## Pb4SnSSe4 (I4/m), (100) surface, 9.5 Å film
LAK results
conduction band minimum below the vacuum level: 3.34 eV

## LiMnO2 (Fddd), Ag substituting for Li, 1 in 8
r²SCAN+rVV10 results
total spin moment per cell: 0.000 μB
largest local spin magnetic moment μ_spin: 3.413 μB

## AuCuSi(110) surface (F-43m), t_film = 4.0 Å
GGA-PBEsol results
work function: 4.66 eV

## In2AlN3(11-20) surface (P-3m1), t_film = 4.7 Å
GGA-PBEsol results
calculated band gap Eg: 0.00 eV

## MoRu2Al, thin film exposing the (110) face, ~8 Å thick, outermost Ru replaced by Cu
GGA-PBEsol results
work function: 4.50 eV

## SrYCuSTe2 (Cmcm)
B3LYP results
onset energy of strong light absorption (abs. coeff. 10/μm): 3.366 eV
reflectivity at 589 nm: 24.03 %
refractive index at a wavelength of 589 nm: 2.923
extinction coefficient at 589 nm: 0.002
refractive index at a wavelength of 193 nm: 2.353
extinction coefficient at 193 nm: 1.917

## Cs2ScAgF6 (Fm-3m)
r²SCAN results
shear modulus (VRH average): 15.44 GPa
Hill-averaged Young's modulus: 42.00 GPa
Poisson's ratio from the Hill-averaged bulk and shear moduli: 0.360
longitudinal acoustic velocity (polycrystalline average): 3.803 km s⁻¹
aggregate shear-wave velocity VS: 1.777 km s⁻¹
θD^el: 226.9 K

## GaAl3N3As (P3m1), neutral As vacancy (V_As), supercell size: 32 atoms, reference: pure elements
AM05 results
remark: doubtful: it includes the strain energy of another functional's geometry
energy of formation: -0.77 eV

## NbSn2(100) surface (I4/mmm), t_film = 5.4 Å
r²SCAN results
specific surface energy: 1.28 J/m^2

## Hf2Zr5NbN8 (P2/m), Bi substituting for Hf, 1 in 4
MS-B86bl results
DOS within ~0.4 eV of EF: 0.299 states/eV per atom

## Ba2NbMoO6 (Fm-3m), Cr substituting for Mo, 1 in 4
GGA-PBEsol results
DOS within ~0.4 eV of EF: 0.321 states/eV per atom
spin polarisation of the electronic states near the Fermi level: 23.88 %
total spin moment per cell: 6.375 μB
largest local spin magnetic moment μ_spin: 2.281 μB

## Ti3VCN3 (R3m)
GGA-PBEsol results
volume per atom: 9.2 Å³ per atom

## Cu2CoTi3S8 (R-3m), P replacing S (P_S) (next to 1 Cu and 3 Ti), on 1 of 16 sublattice sites
GGA-PBEsol results
DOS within ~0.4 eV of EF: 0.426 states/eV per atom
total spin moment per cell: 0.000 μB
largest local spin magnetic moment μ_spin: 0.000 μB

## ZrSnS4 (Imma)
HSE03 results
calculated min. direct gap: 1.016 eV

## Mg3Cd2HgS6 (Cm), neutral Mg vacancy (site 2 of 3), 36-atom cell, from the pure elements
GGA-PBEsol results
energy of formation: 5.73 eV

## MgTi4O8(001) surface (F-43m), t_film = 8.4 Å
HSE results
remark: doubtful: it includes the strain energy of another functional's geometry
specific surface energy: 0.66 J/m^2